DFT results

transition-state theory on optB88-vdW//r2SCAN+rVV10 (no better than guessing on published processes) predicts that the initial uptake of tricarbonyl(trimethylenemethane)ruthenium with no inhibitor on bare Ru(0001) versus hydroxylated monoclinic HfO2(-111), with 2.3 terminal OH and 2.3 bridging OH per nm² (10 Pa precursor partial pressure) (remark: r2SCAN+rVV10 missed its lab check on sticking probabilities; first steps on ideal surfaces, not a film's selectivity; the limits are for a further step that takes 1 s or no time; this approach missed its lab check on selectivity; uptake on Ru(0001) may be too high) has a lower limit of log10 of the uptake rate on Ru(0001) over that on crystalline HfO2 (150 °C) of 4.4, a lower limit of log10 of the uptake rate on Ru(0001) over that on crystalline HfO2 (250 °C) of 4.7, a lower limit of log10 of the uptake rate on Ru(0001) over that on crystalline HfO2 (350 °C) of 5.0, a upper limit of log10 of the uptake rate on Ru(0001) over that on crystalline HfO2 (150 °C) of 11.0, a upper limit of log10 of the uptake rate on Ru(0001) over that on crystalline HfO2 (250 °C) of 10.5 and a upper limit of log10 of the uptake rate on Ru(0001) over that on crystalline HfO2 (350 °C) of 9.6.